Computed values

Calculations on N2 adsorbed on Ru(0001) precovered with 1.3 hfac per nm² (1.59 nm² cell, hfac: hexafluoroacetylacetonate) with rev-vdW-DF2 yield a net charge of the adsorbed species by Bader analysis of -0.20 e, a work function change upon adsorption, ΔΦ of -0.01 eV and a highest-frequency harmonic mode of the adsorbate of 2141 cm⁻¹.